[DFT-r2SCAN] Hf5C5O2 [C2/m] (remark: doubtful: it includes the strain energy of another functional's geometry): formation energy = -1.52 eV/atom
[DFT-PBEsol] BaSr3F8 [R-3m], -1% biaxial strain in the (0001) plane: electron effective mass = 0.50 m_e